Calculated properties

Formula  Symmetry  Case  Theory  Remark  Result
In-Ga-O in the amorphous phase (In:Ga at. ratio 1:2)  -  Ga atom (neighbours O at 1.84, 1.99, 2.12 and 2.15 Å; H at 1.58 Å; nearest metal Ga at 2.94 Å; 1.58 Å from the defect) at an O vacancy holding one H (charge +1; as H on metal; the missing O was bonded to 3 Ga; nearest metals Ga at 1.9 Å, Ga at 2.3 Å, Ga at 2.7 Å, Ga at 2.9 Å and Ga at 2.9 Å)  r2SCAN ΔSCF  not checked against measurements; a learned potential made the glass; without the cell's charged background, about 0.2 eV higher per unit of positive charge  Ga 2p core-level binding energy shift relative to the Ga average in the defect-free film -0.15 eV
beta-gallia  C2/m, monoclinic  Au_Ga center, charge -2, on the Ga site with 6 O at 1.94 to 2.07 Å, atom: Ga with 6 O at 1.87 to 2.06 Å, 3.1 Å from the defect  r2SCAN ΔSCF  such values missed their lab check, which had only other elements  Ga 2p core-level shift relative to the same site in the perfect crystal -0.94 eV; Ga 2p binding energy minus its site-averaged value in the defect-free lattice -0.98 eV; initial-state component of the gallium 2p XPS chemical shift, referenced to the same crystallographic site in the defect-free host -0.91 eV; screening contribution to the Ga 2p binding-energy shift with respect to the corresponding site in the pristine crystal -0.03 eV